At the harmonic transition-state theory on r2SCAN+rVV10//rev-vdW-DF2 level, the surface reaction SiF_ads → F_ads + Si_ads on the Si termination of PtSi(011) (unit cell with b < a < c) (remark: the same calculation in rev-vdW-DF2 missed its lab check on barriers) shows a log10 of the forward rate constant in s⁻¹ at 200 °C of 3.3, a log10 of the forward rate constant in s⁻¹ at 300 °C of 4.9, a log10 of the forward rate constant in s⁻¹ at 400 °C of 6.1 and a log10 of the reverse rate constant in s⁻¹ at 300 °C, per site at unit coverages of 0.4.
At the LAK + defect scattering theory level, Ni_{Si} in orthorhombic dinickel silicide (Pnma) (remark: not checked against measurements) shows an average residual resistivity per at.% over crystal directions, dilute limit of 19.3 μΩ cm per at.%.
According to binary-encounter-Bethe (BEB) theory on Hartree-Fock orbitals with an ωB97M-V threshold, gaseous XeF3 (name: xenon trifluoride) (remark: not checked against measurements; its ionization threshold is unsure) has a maximum total electron ionization cross section σ_max of 6.78 Å² and an electron energy at which the ionization cross section peaks of 104 eV.
According to r2SCAN+rVV10, one He atom on suspended graphene with a hexagonal hexavacancy whose 6 edge carbons are substituted with N (saddle-point configuration for penetration) has a guest–midplane distance of 0.01 Å, an in-plane distance from the defect centre of 0.00 Å, a Bader effective charge of He of -0.02 e, a minimum He(guest)–N(sheet) distance of 2.84 Å, a pore dilation (average lateral displacement of the closest sheet atoms away from the guest species) of 0.00 Å and a displacement of the most displaced sheet atom of 0.00 Å.
At the RPBE ΔSCF on r2SCAN+rVV10 geometries level, a C atom (bonded to 3 H and Pt) of intact adsorbed Pt(MeCp)Me3 on bare Ru(0001) (coverage 0.99 per nm²) (remark: not checked against measurements; partly dissociated, with a bond stretched by over 18%; at best metastable, as a reacted form is lower; a charge-transfer final state, so the main line may lie higher) shows a C 1s BE shift (adsorbate-free surface WF added, ref. C bonded to 3 H and Pt in MeCpPtMe3 gas) of -0.60 eV.
At the LAK on r2SCAN geometries level, a Ga atom (bonded to 4 O; 3.32 Å from the defect) at an O vacancy holding one H (charge +1; as H on metal; the missing O was bonded to 2 Ga and 2 Zn; nearest metals Ga at 1.8 Å, Zn at 2.1 Å, Ga at 2.4 Å, Zn at 2.6 Å and Ga at 3.4 Å) in amorphous Ga-Zn mixed oxide with a molar Ga-to-Zn ratio of 2:1 (remark: such values missed their lab check; a learned potential made the glass) shows a ⁷¹Ga quadrupolar coupling constant C_Q of 6.5 MHz.
At the scalar-relativistic r2SCAN level, an isolated neutral C–Sn atom pair (pair potential normalized to the Coulomb repulsion of the bare nuclei, lowest electronic state obtained) (remark: not checked against measurements) shows a screening function χ at an internuclear separation of 1.6 Å of -0.000102 and a screening function χ at an internuclear separation of 1.8 Å of -0.00116.
According to PBEsol ΔSCF on HSE06 geometries, an O atom (bonded to 1 Si at 1.58 Å and 1 In at 1.98 Å with an angle of 153°; 2.7 Å from the defect's centre; 1.2 Å into the amorphous SiO2 from the interface) at an O vacancy (charge 0; 1.3 Å into the amorphous InGaZnO4 from the interface) in a stack of amorphous SiO2 on amorphous InGaZnO4 (remark: atoms' shifts narrowly missed their lab check; one small model of the interface; includes a wider rearrangement of the stack; includes this model's interface dipole) has an O 1s XPS peak shift toward higher binding energy from the average position inside the amorphous InGaZnO4 before the defect is introduced of 0.02 eV, a ΔE_init(O 1s) relative to the mean binding energy inside defect-free a-InGaZnO4 of -1.00 eV and an O 1s CLS, screening part (ref. mean line inside defect-free a-InGaZnO4) of 1.02 eV.
According to r2SCAN on HSE06 geometries, P_{Si}-V_{Si} in alpha-quartz silicon(IV) oxide (P3221) (charge 0, spin 1/2, about C1 symmetry, nucleus: Si with 4 O at 1.60 to 1.69 Å, 2.44 Å from the atom with the most spin) has a spin density integrated over the atom's Voronoi cell of 0.005 electrons.
At the DFT-r2SCAN level, an O atom (bonded to 1 In, 1 Ga and 2 Zn; to 2 In and 2 Zn without the defect; 2.46 Å from the defect) at interstitial H (charge -1; as H on metal; nearest metals In at 1.8 Å, In at 1.9 Å, Zn at 2.2 Å, Zn at 2.9 Å and Zn at 3.2 Å) in amorphous mixed oxide of indium, gallium and zinc in the atomic proportions 1:1:2 (remark: not checked against measurements; a learned potential made the glass; usually not the lowest form at this charge; includes a lasting rearrangement of the glass; without the cell's charged background, about 0.2 eV higher per unit of positive charge; with the core hole its sign may differ) shows a ΔEB(O 1s, initial state) with respect to the pristine-film O average of -0.14 eV and an initial-state oxygen 1s core-electron binding energy minus that of the same atom without the defect of -0.18 eV.
At the HSE06 + a hydrogenic model with r2SCAN's band mass level, Na_{i} in indium monoarsenide (remark: a lower state may be missing; spin-orbit coupling matters here, and is left out; this method missed its lab check) shows a (+1/0) thermodynamic transition level above the valence band edge of 0.43 eV and a (+1/0) thermodynamic transition level below the conduction band edge of 0.00 eV.
According to DFT-r2SCAN, an O atom (bonded to 3 Ga; 3.98 Å from the defect) at an O vacancy holding two H (charge 0; as two H on metals; the missing O was bonded to 3 Ga; nearest metals Ga at 1.7 Å, Ga at 1.9 Å, Ga at 2.1 Å, Ga at 2.9 Å and Ga at 3.2 Å) in amorphous Ga2O3 (remark: such values missed their lab check; a learned potential made the glass) has a ¹⁷O quadrupolar coupling constant C_Q of 4.43 MHz and an EFG asymmetry parameter η of 0.56.
At the transition-state theory with Eckart tunneling on PW6B95-D3(BJ)//ωB97X-D3(BJ) level, the gas-phase reaction HfCp2Cl2 + C6H5OH → Hf(OC6H5)Cp2Cl + HCl (second reactant: a molecular model of a phenolic hydroxyl; surface modeled: an oxidised carbon mask, or a resist) (remark: not checked against measurements) shows a base-10 logarithm of the limiting high-pressure rate constant k∞ in cm³ molecule⁻¹ s⁻¹ at 100 °C of -19.6, a base-10 logarithm of the limiting high-pressure rate constant k∞ in cm³ molecule⁻¹ s⁻¹ at 200 °C of -19.0, a base-10 logarithm of the limiting high-pressure rate constant k∞ in cm³ molecule⁻¹ s⁻¹ at 300 °C of -18.6 and a base-10 logarithm of the limiting high-pressure rate constant k∞ in cm³ molecule⁻¹ s⁻¹ at 400 °C of -18.3.
At the scalar-relativistic r2SCAN level, an isolated neutral Sc–Os atom pair (for the lowest-energy unrestricted determinant found) shows an expectation value of the S² operator with the atoms 0.3 Å apart of 3.76, an expectation value of the S² operator with the atoms 0.35 Å apart of 0.75, an expectation value of the S² operator with the atoms 0.4 Å apart of 0.75, an expectation value of the S² operator with the atoms 0.45 Å apart of 0.76, an expectation value of the S² operator with the atoms 0.5 Å apart of 0.75 and an expectation value of the S² operator with the atoms 0.6 Å apart of 0.75.
At the r2SCAN+rVV10//rev-vdW-DF2 level, the elementary step Al(N(CH3)2)2* + TiBr4* → Al(N(CH3)2)2Br* + TiBr3* on γ-TiAl(110) with Al termination (remark: the same calculation in rev-vdW-DF2 missed its lab check; the energy of spin polarization is rev-vdW-DF2's; the program warned about an electronic state; close to its periodic image, so may depend on the cell's size; a lower minimum lies just before the saddle; the slab's lower magnetic state isn't used) shows an energy barrier measured from the isolated adsorbed reactants of 0.30 eV.
At the DFT-PBEsol level, HfO2 (polar orthorhombic Pca2₁) doped with Bi on 6.25% of the cation sublattice and charge-balanced by vacancies on 1.56% of O sites (zero stress, single Hf30Bi2O63 SQS, lowest-energy unconstrained switching path found, 32 f.u. reversed) (remark: not checked against measurements) shows a barrier height for polarization switching of 50.4 meV per formula unit.
At the rev-vdW-DF2//r2SCAN+rVV10 level, Mo(C6H6)2 adsorbed on bare tungsten(110) (surface cell area 1.13 nm²) (remark: this method missed its lab check on desorption; a structure isn't fully relaxed; crowded by its periodic images; the adsorbed molecule has a nearly broken bond) shows a ΔE_ads for the molecularly adsorbed state (negative = stable) of -4.55 eV.
According to HSE06 on r2SCAN geometries, an O atom (of a hydroxyl; neighbours Zn at 2.06 Å (which has 4 O), In at 2.11 Å (5 O), Zn at 2.26 Å (5 O); H at 0.978 Å; 0.98 Å from the defect) at interstitial H (charge +1; as a hydroxyl; nearest metals Zn at 2.2 Å, Ga at 2.4 Å, Zn at 2.6 Å, Zn at 2.7 Å and In at 2.7 Å) in amorphous phase of InGaZnO4 (270 K/ps quench) (remark: such values missed their lab check; a learned potential made the glass; the sign means little, as η is near 1) has a ¹⁷O quadrupolar coupling constant C_Q of -5.48 MHz and an EFG asymmetry parameter η of 0.94.
At the ωB97M-V//ωB97X-D3(BJ) level, gaseous Al(iBu)2 (name: diisobutylaluminium) shows an adiabatic ionisation energy of 5.40 eV.
According to RPBE//r2SCAN+rVV10, the reaction Zr* + 4 F* → ZrF4(g) at the added Zr atom (originally bonded to 6 F) on β-ZrF4(100) bearing one additional ZrF4 unit (1.54 nm² supercell) (remark: not checked against measurements) has an energy to desorb the etch product of -0.21 eV.
At the rev-vdW-DF2 level, SiI on the Si-terminated (110) surface of Mo3Si (remark: this method missed its lab check) shows an energy of formation from SiH4(g), HI(g) and H2(g) of -1.60 eV.
According to scalar-relativistic r2SCAN, an isolated neutral Rh–Re atom pair (for the lowest-energy unrestricted determinant found) has a N↑ − N↓ at 1 Å separation of 4, a N↑ − N↓ at 1.1 Å separation of 4, a N↑ − N↓ at 1.2 Å separation of 2, a N↑ − N↓ at 1.3 Å separation of 2, a N↑ − N↓ at 1.4 Å separation of 2 and a N↑ − N↓ at 1.5 Å separation of 2.
At the LAK with a full core hole on r2SCAN geometries level, an O atom (neighbours Zn at 1.85 Å (which has 4 O), Ga at 1.85 Å (4 O), Ga at 1.88 Å (4 O)) in amorphous mixed oxide of indium, gallium and zinc in the atomic proportions 1:3:2 (pristine, quenched model 4, 1 eV broadening, energies calibrated against the measured ZnO peak) (remark: such values missed their lab check; a learned potential made the glass) shows an O K-edge onset energy (σ = 0.25 Mb) of 532.78 eV, an O K-edge XAS centroid (528–548 eV) of 538.85 eV, an O K-edge XAS peak position (1st of 2 peaks) of 535.0 eV and a position of the 2nd of 2 oxygen K-edge absorption peaks of 547.2 eV.
At the optB86b-vdW on r2SCAN geometries level, copper diffusing by the vacancy mechanism in cubic tantalum(IV) carbide (Fm-3m) (occupying the Ta lattice site, associated with a missing Ta atom) (remark: the same calculation in r2SCAN missed its lab check) shows a Q at fixed vacancy concentration of 4.27 eV.
According to HSE06 on r2SCAN geometries, a Ga atom (bonded to 5 O; 3.55 Å from the defect) at interstitial H (charge +1; as a hydroxyl; nearest metals In at 2.4 Å, In at 2.5 Å, In at 2.6 Å, Ga at 3.1 Å and In at 3.1 Å) in amorphous In-Ga-Zn oxide (In:Ga:Zn = 3:1:1) (remark: such values missed their lab check; a learned potential made the glass) has a ⁷¹Ga quadrupolar coupling constant C_Q of 15.3 MHz.
According to r2SCAN with HSE06 band edges, Si_{Ta} in B-ditantalum pentoxide (C2/c) (under the most favourable growth conditions for the dopant, Δμ_Si = -6.86 eV and Δμ_Ta = -8.07 eV relative to the elemental phases) (remark: not checked against measurements) has a formation energy at the VBM for charge state +3 of -1.19 eV, a formation energy at the VBM for charge state +2 of 0.86 eV, a formation energy at the VBM for charge state +1 of 2.38 eV, a formation energy at the VBM for charge state -1 of 4.49 eV and a defect formation energy with EF halfway between the VBM and CBM of 2.12 eV.
According to scalar-relativistic PBE0, an isolated neutral Fe–Tl atom pair (lowest state found, E(AB) − E(A) − E(B)) (remark: not checked against measurements) has a pair interaction energy at an interatomic distance of 0.35 Å of 7551.7 eV, a pair interaction energy at an interatomic distance of 0.4 Å of 5142.5 eV, a pair interaction energy at an interatomic distance of 0.45 Å of 3629.0 eV, a pair interaction energy at an interatomic distance of 0.5 Å of 2626.6 eV, a pair interaction energy at an interatomic distance of 0.6 Å of 1412.9 eV and a pair interaction energy at an interatomic distance of 0.7 Å of 784.9 eV.
At the DFT-r2SCAN level, wurtzite Al0.67Sc0.33N containing 16.7 at.% lanthanum relative to total cations ((0001) layer biaxially strained by +2%, one Al24Sc16La8N48 quasirandom cell, no configurational averaging) (remark: the same calculation in r2SCAN+rVV10 missed its lab check) shows a high-frequency dielectric constant perpendicular to the c axis of 5.80 and an εzz^∞ (z ∥ c) of 5.95.
According to DFT-r2SCAN, NbNiSi (Pnma) (r2SCAN structure, axes b < a < c) has a ⟨vF⟩ of 2.56 ×10⁵ m/s.
According to rev-vdW-DF2, the reaction CH3C(O)CHC(CH)O* → CH3C(O)CHC(C)O* + H* on Si-terminated CoSi2(111) (remark: the surface itself rearranges) has a dTS(C-H), breaking bond of 1.49 Å, a TS imaginary mode frequency with a frozen slab (absolute value) of 799 cm⁻¹, a Bader charge on the adsorbate in the transition state (net) of -2.27 e and a ZPE difference between transition state and initial state of -0.14 eV.
According to RPBE//rev-vdW-DF2, the loss of one H atom from adsorbed BH3 to the Mo(110) surface, leaving BH2* and H*, at a (CH3)3CN precoverage of 1.7 per nm² (supercell area of 1.75 nm²) (remark: the clean surface's cell may differ in width) has a TS energy shift, covered minus clean surface, gas-referenced of -0.05 eV.
According to HSE06 + Boltzmann transport with a constant mean free path, Sc2RuIn (P4/mmm) (r2SCAN structure) (remark: the same calculation in r2SCAN missed its lab check) has a Hall carrier concentration nH at 295 K (from the magnitude of the mean RH) of 1.26 ×10²² cm⁻³ and a 295 K Hall mobility per nm of MFP of 2.56 cm²/(V s).